Simulation summary

Cu2CdGeS4 in Aem2 by WC → electron effective mass 0.11 m_e